Calculated properties

stannite SnCdAg2S4, Dy on the Cd site | r2SCAN+rVV10 with HSE06 band edges (remark: 4f levels left out) | ε(+/0) − E_v 1.29 eV | E_c − ε(+/0) 0.02 eV